r2SCAN ΔSCF on r2SCAN+rVV10 geometries run on adsorbate-free Ge(100) with buckled Ge-Ge dimers in a p(2×2) arrangement, surface Ge atom (bonded to 3 Ge, and to Si of the adsorbate; 0.4 Å below the adsorbate-free surface's top heavy atom) beside the adsorbed product of the step SiH3(NiPr2) → SiH3* + NiPr2*, coverage 0.78 per nm² (remark: its lab check passed, but had no case like this; a 3p hole stands in for the 3d one; the product may have lower forms) finished: binding energy E_b of the germanium 3d5/2 level with respect to the vacuum level of the surface without adsorbates (calibrated to one measured line) = 33.67 eV, XPS chemical shift of Ge 3d5/2 from the substrate component = -0.13 eV, ΔBE_initial(Ge 3d5/2) vs. substrate peak = -0.24 eV, screening component of the substrate-referenced germanium 3d5/2 binding-energy shift = 0.11 eV
PBEsol ΔSCF on r2SCAN+rVV10 geometries run on bare Si0.5Ge0.5(100), with buckled dimers (p(2×2)), surface Ge atom (bonded to 3 Si, and to Ga of the adsorbate; 0.3 Å below the adsorbate-free surface's top heavy atom) beside reacted GaMe3 (split into C2H6Ga (on Ge) and CH3 (on Si)), coverage 0.82 per nm² (remark: its lab check passed, but had no case like this; one random arrangement of the alloy; a 3p hole stands in for the 3d one; other products may be lower) finished: binding energy E_b of the germanium 3d5/2 level with respect to the vacuum level of the surface without adsorbates (calibrated to one measured line) = 33.84 eV, XPS chemical shift of Ge 3d5/2 from the substrate component = -0.08 eV